First-principles data

Within r²SCAN, a (110)-oriented tetragonal NbRh2Al3 surface (P4/mmm, #123) (6.2 Å film) is found to have a workfunction of 4.5 eV.